DFT results

| Compound | Symmetry | System | Theory | V/N [Å^3/atom] |
|---|---|---|---|---|
| molybdenum chromium carbide MoCr2C | Cmcm | under uniaxial strain of -1.5% in the [100] direction | r2SCAN | 10.4 |